DFT results

the fcc Cu(111) / 3 F atoms per nm² / fcc Cu(111) junction (listed from the bottom up, close-packed rows parallel, the two leads aligned) was studied in r²SCAN + Landauer transport (remark: this method missed its lab check on sharp joins of pure metals; an idealized interface), where its RA equals 0.250 fΩ m², its mean electron reflectivity equals 21.8 % and its ballistic Landauer conductance per unit area equals 0.8721 ×10¹⁵ S/m².

Within r²SCAN + Landauer transport, Cl at 6.9 atoms per nm² sandwiched by CsCl-type NiAl(110) on either side (stacking from bottom to top, close-packed rows parallel) (remark: this method missed its lab check on sharp joins of pure metals; an idealized interface) is found to have a RA of 26.1 fΩ m², a mean electron reflectivity of 96.4 % and a ballistic Landauer conductance per unit area of 0.03700 ×10¹⁵ S/m².

the asymmetric 24.7° tilt grain boundary about [110], (-6 6 5)/(-7 7 1) in bcc Mo was studied in PBEsol + Landauer transport (remark: the same calculation in r2SCAN missed its lab check), where its RA equals 0.839 fΩ m², its electron reflection coefficient R (mean), (-6 6 5) side incidence equals 51.5 %, its electron reflection coefficient R (mean), (-7 7 1) side incidence equals 50.2 % and its ballistic Landauer conductance per unit area equals 0.6059 ×10¹⁵ S/m².

Within PBEsol + Landauer transport, the Σ25 (430)[001] symmetric tilt grain boundary in CsCl-type IrAl (remark: the same calculation in r2SCAN missed its lab check on pure metals' clean boundaries; a lower structure may exist; may not be converged) is found to have a RA of 4.24 fΩ m², a mean electron reflectivity of 58.0 % and a ballistic Landauer conductance per unit area of 0.1368 ×10¹⁵ S/m².

a twin boundary on the (43-71) plane of hcp Ru was studied in LAK + Landauer transport (remark: the same calculation in r2SCAN missed its lab check), where its RA equals 0.406 fΩ m², its mean electron reflectivity equals 37.7 % and its ballistic Landauer conductance per unit area equals 0.9282 ×10¹⁵ S/m².

the bcc Mo(110)/CsCl-type RuAl(110) interface (layers listed bottom to top, 11:6 commensurate supercell, up to 0.6% strain, close-packed directions misaligned by 9° between successive crystals) was studied in LAK + Landauer transport (remark: the same calculation in r2SCAN missed its lab check on sharp joins of pure metals; an idealized interface), where its RA equals 1.23 fΩ m², its mean reflection coefficient for electrons arriving from the bottom Mo layer equals 56.5 %, its mean electron reflection probability, upper RuAl side equals 64.0 % and its ballistic Landauer conductance per unit area equals 0.4882 ×10¹⁵ S/m².

Within LAK + Landauer transport, the [1-10] symmetric tilt boundary Σ11(113) in FCC Au (remark: the same calculation in r2SCAN missed its lab check) is found to have a RA of 0.0627 fΩ m², a mean electron reflectivity of 5.22 % and a ballistic Landauer conductance per unit area of 0.8321 ×10¹⁵ S/m².

the Cu/TaC/Cu via interface, fcc Cu(111) on both sides, with 4 atomic planes of rock-salt TaC(001) (written from the bottom layer up, lattice-matched with 9:5:9 surface cells, strains up to 1.3%, close-packed rows misoriented by 16° at the lower interface and 16° at the upper, upper lead in the same crystal orientation as the lower) was studied in r²SCAN + Landauer transport (remark: this method missed its lab check on sharp joins of pure metals; an idealized interface), where its RA equals 2.02 fΩ m², its mean electron reflectivity equals 69.2 % and its ballistic Landauer conductance per unit area equals 0.3434 ×10¹⁵ S/m².